DFT results

Crystal & System & Method & Remark & Et − Ev (+3/+1), GaN [eV] \\
\hline
an N vacancy near the interface of Si3N4 on GaN(1-100) & 2.5 Å into the amorphous Si3N4 from interface 2, at a site bonded to 3 Si & HISS & one site in one model; not converged with the cell's size; the same calculation in HSE06 missed its lab check & 1.53 \\